Computed values

MACE-MPA-0 (machine-learned potential) run on cubic Ge₃Ni₁₂Zn in Im3̄m, cubic finished: transverse wave speed cT in a polycrystalline solid = 2.920 km s⁻¹, Debye characteristic temperature from elastic data = 432.2 K
PET-OMAD-S (machine-learned potential) run on monoclinic AgAl₂Cu₃Ga₂Te₈ in C2, monoclinic finished: transverse wave speed cT in a polycrystalline solid = 1.876 km s⁻¹, Debye characteristic temperature from elastic data = 206.9 K
r2SCAN run on tetragonal BaO₈SrW₂ in I4̄, tetragonal finished: transverse wave speed cT in a polycrystalline solid = 2.186 km s⁻¹, Debye characteristic temperature from elastic data = 289.9 K
PET-MAD-S 1.6 (machine-learned potential) run on cubic Ta₁₂TiW₂Zr in Fm3̄, cubic finished: transverse wave speed cT in a polycrystalline solid = 2.079 km s⁻¹, Debye characteristic temperature from elastic data = 263.6 K
PBEsol run on orthorhombic Cl₂O₄PbSb₂Sn in Amm2, orthorhombic finished: transverse wave speed cT in a polycrystalline solid = 2.047 km s⁻¹, Debye characteristic temperature from elastic data = 259.6 K
r2SCAN run on monoclinic CHf₅O₂Zr in Cm, monoclinic finished: transverse wave speed cT in a polycrystalline solid = 2.604 km s⁻¹, Debye characteristic temperature from elastic data = 346.0 K
HSE06 run on trigonal HfIr₉Nb₂ in P3̄m1, trigonal finished: transverse wave speed cT in a polycrystalline solid = 3.392 km s⁻¹, Debye characteristic temperature from elastic data = 455.6 K
MACE-MPA-0 (machine-learned potential) run on monoclinic Ge₄SSn₂Te₅ in Pm, monoclinic finished: transverse wave speed cT in a polycrystalline solid = 1.230 km s⁻¹, Debye characteristic temperature from elastic data = 130.4 K
PBEsol run on MgGa2S2Te2 in P1 finished: transverse wave speed cT in a polycrystalline solid = 1.993 km s⁻¹, Debye characteristic temperature from elastic data = 221.5 K
MACE-MPA-0 (machine-learned potential) run on V4MoSn in Amm2 finished: transverse wave speed cT in a polycrystalline solid = 2.853 km s⁻¹, Debye characteristic temperature from elastic data = 386.2 K
r2SCAN run on monoclinic Br₂Cl₂H₂LiRb in C2, monoclinic finished: transverse wave speed cT in a polycrystalline solid = 1.536 km s⁻¹, Debye characteristic temperature from elastic data = 173.8 K
PET-MAD-S 1.6 (machine-learned potential) run on monoclinic N₅NbTa₃ in Cm, monoclinic finished: transverse wave speed cT in a polycrystalline solid = 3.316 km s⁻¹, Debye characteristic temperature from elastic data = 491.8 K